bare Mo(110), ordered monolayer of the phosphonic acid C4H11O3P (R-PO(OH)2 → RPO3H* + ½ H2, R = butyl), 3.58 molecules per nm², 1 per cell / BEEF-vdW on rev-vdW-DF2 geometries (remark: not checked against measurements) / reaction energy per molecule relative to the uncoated surface and gas-phase molecules (negative = favorable): -2.52 eV / work function of the bare surface: 4.79 eV
clean Ru(0001), ordered monolayer of the phosphonic acid C2H7O3P (R-PO(OH)2 → RPO3H* + ½ H2, R = ethyl), 3.97 molecules/nm², 1 per cell / optB88-vdW on rev-vdW-DF2 geometries (remark: not checked against measurements) / reaction energy per molecule relative to the uncoated surface and gas-phase molecules (negative = favorable): -2.29 eV
clean Cu(111), ordered monolayer of the thiol C7H8S (R-SH → RS* + ½ H2, R = benzyl), 4.55 molecules/nm², 2 per cell / rev-vdW-DF2 (remark: not checked against measurements; without the metal adatoms that real thiolates bind) / reaction energy per molecule relative to the uncoated surface and gas-phase molecules (negative = favorable): -1.56 eV / energy change per unit area on reaction of the gas with the uncoated surface (negative if energy is released): -7.1 eV/nm²
α-Al2O3 (surface orientation (0001), no adsorbates), ordered monolayer of the alcohol C18H38O (R-OH → RO* + H*, R = octadecyl, H* on a surface anion), 3.41 molecules/nm², 2 per cell / r²SCAN+rVV10 on rev-vdW-DF2 geometries (remark: not checked against measurements) / reaction energy per molecule relative to the uncoated surface and gas-phase molecules (negative = favorable): -3.28 eV
(0001)-oriented alpha-quartz SiO2 substrate with 9.7 geminal surface hydroxyls per nm², ordered monolayer of the aminosilane C16H21NSi (O-H* + R-SiMe2(NMe2) → O-SiMe2R* + HNMe2, R = biphenyl-4-yl), 2.44 molecules/nm², 2 per cell / r²SCAN+rVV10 on rev-vdW-DF2 geometries (remark: not checked against measurements; includes a rearrangement of the surface) / reaction energy per molecule relative to the uncoated surface and gas-phase molecules (negative = favorable): -1.07 eV
bare TiN(100) surface, ordered monolayer of the phosphonic acid C11H25O3P (R-PO(OH)2 → RPO3H* + ½ H2, R = undecyl), 4.48 molecules/nm², 2 per cell / r²SCAN+rVV10 on rev-vdW-DF2 geometries (remark: not checked against measurements) / reaction energy per molecule relative to the uncoated surface and gas-phase molecules (negative = favorable): -4.29 eV / work function of the bare surface: 2.78 eV
clean W(110), ordered monolayer of the alcohol C18H38O (R-OH → RO* + ½ H2, R = octadecyl), 4.72 molecules/nm², 1 per cell / BEEF-vdW on rev-vdW-DF2 geometries (remark: not checked against measurements) / reaction energy per molecule relative to the uncoated surface and gas-phase molecules (negative = favorable): -2.40 eV / work function of the bare surface: 5.07 eV
bare monoclinic HfO2(-111), ordered monolayer of the carboxylic acid C9H18O2 (R-COOH → RCOO* + H*, R = octyl, H* on a surface anion), 2.29 molecules per nm², 1 per cell / rev-vdW-DF2 (remark: not checked against measurements) / reaction energy per molecule relative to the uncoated surface and gas-phase molecules (negative = favorable): -3.15 eV / energy change per unit area on reaction of the gas with the uncoated surface (negative if energy is released): -7.2 eV/nm²
bare Cu2O(111) surface, ordered monolayer of the thiol C11H24S (R-SH → RS* + H*, R = undecyl, H* on a surface anion), 3.23 molecules/nm², 1 per cell / rev-vdW-DF2 (remark: not checked against measurements; a non-stoichiometric surface may be more stable; includes a rearrangement of the surface) / reaction energy per molecule relative to the uncoated surface and gas-phase molecules (negative = favorable): -2.53 eV / energy change per unit area on reaction of the gas with the uncoated surface (negative if energy is released): -8.2 eV/nm²
clean Au(111), ordered monolayer of the thiol C11H25NS (R-SH → RS* + ½ H2, R = 11-aminoundecyl), 5.49 molecules/nm², 2 per cell / rev-vdW-DF2 (remark: not checked against measurements; without the metal adatoms that real thiolates bind; without the herringbone reconstruction) / reaction energy per molecule relative to the uncoated surface and gas-phase molecules (negative = favorable): -1.40 eV / energy change per unit area on reaction of the gas with the uncoated surface (negative if energy is released): -7.7 eV/nm²
Si(111), with one H on each top Si atom, ordered monolayer of the alkene C14H12 (Si-H* + R-CH=CH2 → Si-CH2CH2R*, R = biphenyl-4-yl), 3.13 molecules per nm², 2 per cell / optB88-vdW on rev-vdW-DF2 geometries (remark: not checked against measurements) / reaction energy per molecule relative to the uncoated surface and gas-phase molecules (negative = favorable): -2.13 eV
clean Ta(110), ordered monolayer of the phosphonic acid C6H7O3P (R-PO(OH)2 → RPO3H* + ½ H2, R = phenyl), 5.21 molecules/nm², 2 per cell / rev-vdW-DF2 (remark: not checked against measurements; a proton has passed between the heads, so the equation gives their average form) / reaction energy per molecule relative to the uncoated surface and gas-phase molecules (negative = favorable): -3.02 eV / energy change per unit area on reaction of the gas with the uncoated surface (negative if energy is released): -15.8 eV/nm²